Within PET-OMat-S (machine-learned potential), Ni2ZnAl2 (#164) is found to have a bulk modulus of 126 GPa.
LiVF4 (#65) was studied in WC, where its bulk modulus equals 63 GPa.
Within MACE-MPA-0 (machine-learned potential), NiCu3Al2 (#156) is found to have a bulk modulus of 120 GPa.
Within DFT (PBEsol), V2Rh3 (Immm) is found to have a bulk modulus of 259 GPa.
Pt2CoPdNi12 (#42) was studied in PET-OMat-S (machine-learned potential), where its bulk modulus equals 200 GPa.
TlCrOsO6 (P312) was studied in PET-OMat-S (machine-learned potential), where its bulk modulus equals 36 GPa.
Mo3Se2S2Te2 (#8) was studied in rVV10, where its bulk modulus equals 48 GPa.
TiAuAl (#216) was studied in HSE06 hybrid DFT, where its bulk modulus equals 134 GPa.